Calculated properties

diamond cubic Si (Fd-3m), Ni on Si's site, charge -1, spin 1/2, about Cs symmetry, nucleus: Si with 1 Ni at 2.24 Å and 3 Si at 2.30 to 2.38 Å, 2.24 Å from the atom with the most spin; PBEsol on HSE06 geometries (remark: not the lowest state that a search found; the ground state is unsure); net unpaired spin inside the atomic Voronoi polyhedron: 0.017 electrons
4H-SiC (#186), nearest-neighbor V$_{Si}$–F$_{i}$ pair, 4H polytype, charge -2, spin 1/2, on the quasi-cubic site of Si, about Cs symmetry, nucleus: C with 4 Si at 1.87 to 1.90 Å, 2.94 Å from the atom with the most spin, mean of 2 alike; r²SCAN on HSE06 geometries; net unpaired spin inside the atomic Voronoi polyhedron: 0.011 electrons
monoclinic HfO2 (P21/c), Fe on Hf's site, charge -2, spin 2, about C1 symmetry, nucleus: Fe with 6 O at 2.09 to 2.32 Å, part of the defect and with the most spin; r²SCAN on HSE06 geometries; net unpaired spin inside the atomic Voronoi polyhedron: 3.692 electrons